Computed values

compound, symmetry, functional, εs, measured
LiNdTi2O6, Pmc21, r2SCAN, 35.4, "Li0.5Nd0.5TiO3 (alloy): static permittivity = 75 (ceramic, microwave frequency)"
Ca4PtO6, R-3c, r2SCAN, 15.1, -
LiBa4Sb3O12, Im-3m, r2SCAN, 24.6, -
silicon monophosphide, R-3m, r²SCAN and r²SCAN+rVV10, 9.6, -